Computed values

Compound; Symmetry; Method; Result
Pd6Cu2In; C2/m; r2SCAN meta-GGA; "interband ε2 (0.5 eV) 109; interband ε2 (0.75 eV) 67; interband ε2 (1 eV) 47; interband ε2 (1.25 eV) 38; interband ε2 (1.5 eV) 28; interband ε2 (2 eV) 19"
BaMg2Ag2; I4/mmm; r2SCAN meta-GGA; "interband ε2 (3 eV) 3.2; interband ε2 (5 eV) 2.8"
Au5Zn; C2/m; r2SCAN meta-GGA; "interband ε2 (3 eV) 8.4; interband ε2 (5 eV) 4.6"
TaMo5; C2/m; r2SCAN meta-GGA; "interband ε2 (3 eV) 24; interband ε2 (5 eV) 20"
Y3Al2Si4; C2/m; r2SCAN meta-GGA; "interband ε2 (3 eV) 12; interband ε2 (5 eV) 9.1"
MgPdTe; Pnma; r2SCAN meta-GGA; "interband ε2 (3 eV) 13; interband ε2 (5 eV) 9.4"
La6ScMg5; Cmmm; r2SCAN meta-GGA; "interband ε2 (3 eV) 9.7; interband ε2 (5 eV) 3.0"
Sr2AuZn7; P-4m2; r2SCAN meta-GGA; "interband ε2 (0.5 eV) 89; interband ε2 (0.75 eV) 45; interband ε2 (1 eV) 34; interband ε2 (1.25 eV) 29; interband ε2 (1.5 eV) 23; interband ε2 (2 eV) 12"
ScPd9Ag2; P4/mmm; r2SCAN meta-GGA; "interband ε2 (3 eV) 11; interband ε2 (5 eV) 5.7"
YAu7Ga5; Imm2; r2SCAN meta-GGA; "interband ε2 (0.5 eV) 158; interband ε2 (0.75 eV) 97; interband ε2 (1 eV) 72; interband ε2 (1.25 eV) 52; interband ε2 (1.5 eV) 40; interband ε2 (2 eV) 21"
Rh4Zn2SnGe; P4/mmm; r2SCAN meta-GGA; "interband ε2 (0.5 eV) 27; interband ε2 (0.75 eV) 21; interband ε2 (1 eV) 19; interband ε2 (1.25 eV) 19; interband ε2 (1.5 eV) 17; interband ε2 (2 eV) 14"
Mg3AgIn; Pm-3m; r2SCAN meta-GGA; "interband ε2 (3 eV) 5.9; interband ε2 (5 eV) 1.2"
MgHfZn2; P4/mmm; r2SCAN meta-GGA; "interband ε2 (3 eV) 19; interband ε2 (5 eV) 5.9"
Ir6CuGa5; Cmmm; r2SCAN meta-GGA; "interband ε2 (3 eV) 14; interband ε2 (5 eV) 7.4"
Y2Ni3PtAs4; P-4m2; r2SCAN meta-GGA; "interband ε2 (0.5 eV) 45; interband ε2 (0.75 eV) 49; interband ε2 (1 eV) 33; interband ε2 (1.25 eV) 25; interband ε2 (1.5 eV) 20; interband ε2 (2 eV) 17"
NbRhPt4; C2/m; r2SCAN meta-GGA; "interband ε2 (3 eV) 24; interband ε2 (5 eV) 7.7"
Ta2Nb3Ru3; R3m; r2SCAN meta-GGA; "interband ε2 (3 eV) 25; interband ε2 (5 eV) 16"
TaMoFe; P4/nmm; r2SCAN meta-GGA; "interband ε2 (0.5 eV) 78; interband ε2 (0.75 eV) 68; interband ε2 (1 eV) 51; interband ε2 (1.25 eV) 43; interband ε2 (1.5 eV) 31; interband ε2 (2 eV) 29"
Ta4CSe5; C2/m; r2SCAN meta-GGA; "interband ε2 (0.5 eV) 17; interband ε2 (0.75 eV) 8.8; interband ε2 (1 eV) 9.5; interband ε2 (1.25 eV) 11; interband ε2 (1.5 eV) 14; interband ε2 (2 eV) 14"
La4AgZn3; P4/mmm; r2SCAN meta-GGA; "interband ε2 (0.5 eV) 68; interband ε2 (0.75 eV) 39; interband ε2 (1 eV) 31; interband ε2 (1.25 eV) 30; interband ε2 (1.5 eV) 26; interband ε2 (2 eV) 19"
Ca3Mg7Pd4; C2/m; r2SCAN meta-GGA; "interband ε2 (3 eV) 4.5; interband ε2 (5 eV) 2.9"
Ca2Ag2Sn; C2/c; r2SCAN meta-GGA; "interband ε2 (0.5 eV) 30; interband ε2 (0.75 eV) 39; interband ε2 (1 eV) 46; interband ε2 (1.25 eV) 41; interband ε2 (1.5 eV) 29; interband ε2 (2 eV) 19"
BaAg4Ge2; Cmmm; r2SCAN meta-GGA; "interband ε2 (0.5 eV) 51; interband ε2 (0.75 eV) 36; interband ε2 (1 eV) 24; interband ε2 (1.25 eV) 15; interband ε2 (1.5 eV) 11; interband ε2 (2 eV) 12"
Sr2AuZn3Ge4; P-4m2; r2SCAN meta-GGA; "interband ε2 (3 eV) 15; interband ε2 (5 eV) 6.8"